Simulation summary

According to PBEsol, GeSi2N4 (Cc) (ε_biax = -1% in the (001) plane) has a mean electron effective mass of 0.58 m_e.
At the PBE level, Li2TaNbO6 (P4/m) shows a mean electron effective mass of 0.46 m_e.
Measurements on BaTiO3 (phase not stated) find an electron mass of 10 m_e (smallest effective mass, slightly oxygen-deficient). According to PBE, cubic perovskite BTO has a mean electron effective mass of 0.59 m_e.
According to LDA, rock-salt lithium fluoride (uniaxial strain ε = -0.8% along [001]) has a mean electron effective mass of 0.95 m_e.
According to PBEsol, TiWO5 (I4mm) (remark: doubtful) has a mean electron effective mass of 0.37 m_e.
At the revPBE+D3(BJ) level, Li4PCl (R-3m) (ε_biax = -1% in the (0001) plane) shows a mean electron effective mass of 0.37 m_e.
At the PBE level, Na3ScF2Br4 (I4/mmm) (remark: doubtful) shows a mean electron effective mass of 2.81 m_e.
At the mBJ level, Zr2HfSiO8 (Cmm2) shows a mean electron effective mass of 1.23 m_e.
At the PBEsol level, Al8As7Bi (Pmm2) (remark: doubtful) shows a mean electron effective mass of 0.29 m_e.
At the PBEsol level, Al3P2As (P3m1) (using the Ga3P2As cell parameters) shows a mean electron effective mass of 0.31 m_e.
At the r²SCAN+rVV10 level, CaSrSn2O6 (Pmm2) shows a mean electron effective mass of 0.22 m_e.
At the PBEsol level, LuLaTa2O8 (P2) shows a mean electron effective mass of 1.77 m_e.